Computed values

Formula; Space group; Functional; Theoretical E_gap [eV]
SiGe4C; P3m1; HISS; 0.0
ScMn2Si2; I4/mmm; WC; 0.0